Within r²SCAN, Mo₅Ti (space group Cmmm) is found to have a DOS within ~0.2 eV of E_F of 0.540 states/eV per atom.